Calculated properties

Within OFR2, ZrGe (F-43m) is found to have a ΔEf of 0.17 eV per atom.

HfTiSi (hafnium titanium silicide) (I4/mmm, No. 139) was studied in hybrid DFT (HSE06), where its ΔEf equals -0.76 eV per atom.